DFT results

With r²SCAN, we obtain for a-La2O3/a-SiO2 interface with a nearby oxygen vacancy (0.5 Å deep in the a-La2O3 layer measured from interface 1, bonded to 2 La and 1 Si) (remark: one site in one model; the glass itself may hold the carrier; a nearby site is lower; a lower state of another sort isn't counted; not converged with the cell's size; a lower structure may be missing; the same calculation in HSE06 missed its lab check) an Et − Ev (+2/+1), a-La2O3 of 0.39 eV.